Simulation summary

We ran G0W0@ωB97X-D3(BJ)//ωB97X-D3(BJ) on gaseous Mo(NtBu)(OH)2 (name: (tert-butylimido)dihydroxomolybdenum) (remark: not checked against measurements; a ground state's spin is unsure) and found that its binding energy of occupied level 7, counted from the highest, with levels of like energy grouped is 12.5 eV, its binding energy of occupied level 8, counted from the highest, with levels of like energy grouped is 12.5 eV, its binding energy of occupied level 9, counted from the highest, with levels of like energy grouped is 13.3 eV, its binding energy of occupied level 10, counted from the highest, with levels of like energy grouped is 13.4 eV, its binding energy of occupied level 11, counted from the highest, with levels of like energy grouped is 14.1 eV and its binding energy of occupied level 12, counted from the highest, with levels of like energy grouped is 15.4 eV.